First-principles data

Mg2Zn3S3Se2 in R3m was studied in LDA, where its V/N equals 21 Å^3/atom.
Within HSE, KSO4 in P-1 (remark: doubtful: it relaxed to a cell whose proportions differ from the given one's by over 8%) is found to have a theoretical bandgap of 6.8 eV.